Within r2SCAN, an O atom (bonded to 1 In, 1 Ga and 2 Zn; 3.46 Å from the defect) at an O vacancy holding one H (charge -1; as H on metal; the missing O was bonded to 2 In, 1 Ga and 1 Zn; nearest metals In at 1.6 Å, In at 2.0 Å, Zn at 2.2 Å, Ga at 3.3 Å and Ga at 3.4 Å) in InGaZnO4 in the amorphous phase (remark: such values missed their lab check; a learned potential made the glass; metals trap two of the electrons, and in HSE06 such forms are almost never as stable as charge +1) is found to have a quadrupole coupling C_Q of ¹⁷O of -3.91 MHz and a field-gradient asymmetry η of 0.71.